{"compound": "VNbSc₂O₈", "space_group": "Amm2", "method": "r2SCANh", "remark": "doubtful: it includes the strain energy of another functional's geometry", "energy of mixing ΔE_mix (reference states: ScVO₄ and ScNbO₄, both in space group Cmcm) [meV atom⁻¹]": 7.190}